Computed values

Ruddlesden-Popper Ba2ZrO4 (space group I4/mmm), Ir substituting for Zr, 1 in 5 | DFT-PBEsol | substitution energy 7.92 eV